{"compound": "N2 O1 Ti1 Zn2", "space_group": "Cmc2_1, orthorhombic", "method": "r2SCAN", "hole polaron effective mass [mₑ]": 2.6}
{"compound": "Ga1 S5 Sc1 Sr2", "space_group": "Cmc2_1, orthorhombic", "method": "r2SCAN", "hole polaron effective mass [mₑ]": 2.6}
{"compound": "Ca1 Cu1 S1 Te2 Y1", "space_group": "Cmcm, orthorhombic", "method": "r2SCAN", "hole polaron effective mass [mₑ]": 0.67}
{"compound": "As1 Be1 P1 Sn1", "space_group": "Cc, monoclinic", "method": "r2SCAN", "hole polaron effective mass [mₑ]": 0.28}